- clean TiN (100) facet, reaction MoO2Cl2 → MoO2Cl* + Cl* at a full inhibitor layer of 2,2,6,6-tetramethyl-3,5-heptanedione (enol) (bound by Hthd → C11H19O2* + ½ H2; 1.7 per nm²), 1.78 nm² supercell, gas pressure 10 Pa: transition-state theory on rev-vdW-DF2//r2SCAN+rVV10 (remark: not checked against measurements; from a constrained structure, not a true saddle; its electronic state is in doubt; the adsorbed precursor is ionized, so this holds only at about one per cell; the rate leaves out the wait in a deeper state, so may be far too fast; the top may be a constrained point on the way into the layer; with estimated vibrations) kB T² d ln k/dT for the reaction from the adsorbed state at 400 °C 0.30 eV, base-10 logarithm of the unimolecular rate constant from the adsorbed state in s⁻¹ at 400 °C 10.0
- bare W(110) surface, reaction LaCp3 → C15H14La* + H* (by C-H scission; LaCp3 = tris(cyclopentadienyl)lanthanum) at a full inhibitor layer of (dimethylamino)trimethylsilane (bound by SiMe3(NMe2) → SiC5H14N* + ½ H2; 2.0 per nm²), less one molecule per cell,, 1.48 nm² supercell, gas pressure 10 Pa: transition-state theory on optB88-vdW//r2SCAN+rVV10 (remark: not checked against measurements; a higher saddle may lie on the way; an unconfirmed saddle; with estimated vibrations) kB T² d ln k/dT for the reaction from the adsorbed state at 250 °C 0.54 eV, base-10 logarithm of the unimolecular rate constant from the adsorbed state in s⁻¹ at 250 °C 7.9, log10 of the rate constant of the reverse reaction in s⁻¹ at 250 °C 2.5, log10 of the probability of reaction per gas-surface collision at 250 °C 0.0